Computed values

[r2SCAN+rVV10] S adsorbed on clean Al(110), coverage 13.3 nm⁻², reaction H2S(g) → S(surface) + H2(g), 0.90 nm² cell (remark: this method missed its lab check; a rebuilt layer, which a real surface needn't reach): mean reaction energy (from zero up to this coverage) = -1.88 eV
[rev-vdW-DF2//r2SCAN+rVV10] Si0.5Ge0.5(100), with OH on each dimer's Si and H on its Ge, on alternate sides of the row, after replacing 0.8 OH per nm² by Cl, reaction OH(surface) + HCl(g) → Cl(surface) + H2O(g), 1.23 nm² cell (remark: r2SCAN+rVV10 missed its lab check on metals; one random arrangement of the alloy): mean reaction energy (from zero up to this coverage) = -0.29 eV
[RPBE//r2SCAN+rVV10] initially clean NiAl(110) after adsorption of 13.0 Cl atoms per nm², reaction 1/2 Cl2(g) → Cl(surface), 0.92 nm² cell (remark: r2SCAN+rVV10 missed its lab check; a rebuilt layer, which a real surface needn't reach): mean reaction energy (from zero up to this coverage) = -1.49 eV, mean reaction energy (from 8.7 per nm² up to this coverage) = -1.45 eV
[rev-vdW-DF2//r2SCAN+rVV10] initially clean TiN(100) after adsorption of 1.4 H atoms per nm², reaction 1/2 H2(g) → H(surface), 0.71 nm² cell (remark: not checked against measurements): mean reaction energy (from zero up to this coverage) = 0.26 eV
[RPBE//r2SCAN+rVV10] Br adsorbed on clean Mo(110), coverage 7.2 nm⁻², reaction 1/2 Br2(g) → Br(surface), 0.84 nm² cell (remark: r2SCAN+rVV10 missed its lab check): mean reaction energy (from zero up to this coverage) = -2.07 eV, mean reaction energy (from 4.8 per nm² up to this coverage) = -1.59 eV
[r2SCAN+rVV10] hydroxylated monoclinic ZrO2(-111), with 4.5 bridging OH per nm², after replacing 3.0 OH per nm² by Cl, reaction OH(surface) + 1/2 Cl2(g) → Cl(surface) + 1/2 O2(g) + 1/2 H2(g), 1.33 nm² cell (remark: not checked against measurements): mean reaction energy (from zero up to this coverage) = 1.04 eV
[RPA@PBEsol//r2SCAN+rVV10] initially bare bixbyite In2O3(111), after replacing 1.7 O per nm² by S, reaction O(surface) + H2S(g) → S(surface) + H2O(g), 1.78 nm² cell (remark: not checked against measurements): mean reaction energy (from zero up to this coverage) = -1.28 eV
[RPBE//r2SCAN+rVV10] N adsorbed on clean Cu(110), coverage 5.6 nm⁻², reaction NH3(g) → N(surface) + 3/2 H2(g), 0.72 nm² cell (remark: r2SCAN+rVV10 missed its lab check; a rebuilt layer, which a real surface needn't reach): mean reaction energy (from zero up to this coverage) = 1.80 eV
[r2SCAN+rVV10] H adsorbed on clean W(110), coverage 21.2 nm⁻², reaction H(g) → H(surface), 0.85 nm² cell (remark: this method missed its lab check): mean reaction energy (from zero up to this coverage) = -2.95 eV
[rev-vdW-DF2//r2SCAN+rVV10] hydroxylated rutile SnO2(110), with 4.7 terminal OH and 4.7 bridging OH per nm², after replacing 4.7 OH per nm² by F, reaction OH(surface) + 1/2 F2(g) → F(surface) + 1/2 O2(g) + 1/2 H2(g), 1.29 nm² cell (remark: not checked against measurements; sensitive to the slab's thickness): mean reaction energy (from zero up to this coverage) = -0.47 eV
[HSE06//r2SCAN+rVV10] initially bare β-Si3N4(10-10), after replacing 0.8 N per nm² by 3 Cl each, reaction N(surface) + 3/2 Cl2(g) → 3 Cl(surface) + 1/2 N2(g), 1.32 nm² cell (remark: not checked against measurements; a rebuilt layer, which a real surface needn't reach): mean reaction energy (from zero up to this coverage) = -8.99 eV
[RPBE//r2SCAN+rVV10] α-quartz SiO2(0001) after exchange of 3.5 O/nm² for F at a F:O ratio of 2:1, starting from the bare siloxane termination, reaction O(surface) + 2 HF(g) → 2 F(surface) + H2O(g), 1.44 nm² cell (remark: not checked against measurements; a rebuilt layer, which a real surface needn't reach): mean reaction energy (from zero up to this coverage) = -1.51 eV, mean reaction energy (from 2.8 per nm² up to this coverage) = -2.41 eV
[RPBE//r2SCAN+rVV10] Si(100)-(2×1), with one H on each dimer atom, after replacing 0.8 H per nm² by I, reaction H(surface) + HI(g) → I(surface) + H2(g), 1.18 nm² cell (remark: r2SCAN+rVV10 missed its lab check on metals): mean reaction energy (from zero up to this coverage) = -0.68 eV
[r2SCAN+rVV10] aminated monoclinic HfO2(001) (3.8 bridging NH2/nm², 3.8 bridging OH/nm²) after adsorption of 3.8 HCl/nm², reaction HCl(g) → HCl(surface, split or whole), 1.05 nm² cell (remark: not checked against measurements; a rebuilt layer, which a real surface needn't reach; the starting surface has a lower form): mean reaction energy (from zero up to this coverage) = -1.88 eV, mean reaction energy (from 1.9 per nm² up to this coverage) = -1.80 eV
[RPBE//r2SCAN+rVV10] initially bare Ru(0001), after adsorbing 11.9 S per nm², reaction H2S(g) → S(surface) + H2(g), 0.76 nm² cell (remark: r2SCAN+rVV10 missed its lab check; a rebuilt layer, which a real surface needn't reach): mean reaction energy (from zero up to this coverage) = -0.98 eV
[RPA@PBEsol//r2SCAN+rVV10] surface formed by adsorbing HBr on bare InP(110) at an areal density of 8.2 nm⁻², reaction HBr(g) → HBr(surface, split or whole), 1.47 nm² cell (remark: r2SCAN+rVV10 missed its lab check on metals; a rebuilt layer, which a real surface needn't reach): mean reaction energy (from zero up to this coverage) = -1.21 eV